Simulation summary

Within GGA-PBEsol, the (110) surface of orthorhombic tridymite (SiO2) in C2221 (13.1 Å film) is found to have an IP of 6.53 eV. Experimentally, SiO2 (amorphous) has an ionisation energy of 9.4 eV.
P_{O} in cuprite (Cu2O) (1 in every 8 substituted) was studied in SevenNet-0 (machine-learned potential), where its substitutional energy equals 1.89 eV.
Within GGA-PBE, Cr_{Nb} (q = 0) in Z phase (NbCrN) (periodic cell with 24 atoms) is found to have a mean outward relaxation of the nearest neighbours around the defect of -0.052 Å and a maximum atomic displacement in the host lattice of 0.064 Å.
Within MACE-MPA-0+D3(BJ) (machine-learned potential), V_{N} (q = 0) in Ge3N4 in I-43d (28-atom supercell, N-rich conditions) is found to have a defect formation energy of 1.95 eV.
Within r²SCAN, Nb_{Ti} in TiPdSi2 in P2_1/m (12.5% Nb doping) (remark: doubtful: the average over energy may be far from the value at the Fermi level itself, and can even change the other way) is found to have a density of states within about 0.4 eV of the Fermi energy of 0.362 states/eV per atom.
Li2ClBr (110) in P4/mmm (16.0 Å thick film) was studied in GGA-PBE, where its IP equals 6.88 eV.
Within r²SCAN, SrCaRu2O6 in I-42m is found to have a calculated E_g of 0.00 eV.
Within r2SCAN+D3(BJ), Sc4O3Se2S (100) in C2 (17.5 Å thick film) (remark: doubtful: the cells may differ in a second way, such as a distortion that only some of them made, so their differences needn't come from the stated change) is found to have a surface formation energy of 0.05 J m⁻².
Se_{K} (q = 0) in K2Se in I4/mmm (biaxially strained by +1.5% in the (001) plane, cell of 24 atoms) was studied in DFT-LDA, where its calculated largest gap near E_F equals 1.254 eV and its calculated energy gap between occupied and unoccupied states equals 0.162 eV.
Within GGA-PBEsol, alpha-Ga2O3 (0001) in R-3c (11.2 Å thick film) is found to have an IP of 6.91 eV.
Within rev-vdW-DF2, TiS2 in P-3m1 is found to have a density of states within about 0.2 eV of the Fermi energy of 0.179 states/eV per atom and a Fermi velocity averaged over the Fermi surface of 3.386 10⁵ m/s.
S_{Se} (q = 0) in Pb2SSe in R-3m (relative to the pure elements, supercell of 28 atoms) was studied in GGA-PBEsol (remark: doubtful: it includes the strain energy of another functional's geometry), where its defect formation energy equals 0.09 eV.
Within GGA-PBE, In2GaAlN4 (11-20) in P3m1 (8.4 Å thick film) is found to have an IP of 5.31 eV.
A free-standing 2D crystal of YCl in R-3m (layer number N = 1) was studied in r2SCAN+rVV10, where its cleavage energy E_cl equals 0.22 J m⁻².
Ga substituting for Sn in SnGe2SiO8 in C2/m (1 in 4) was studied in r²SCAN, where its substitutional energy equals 0.78 eV.
YAl2Si2 in P-3m1 was studied in r2SCAN+SOC, where its DOS at the Fermi level equals 0.300 states/eV per atom.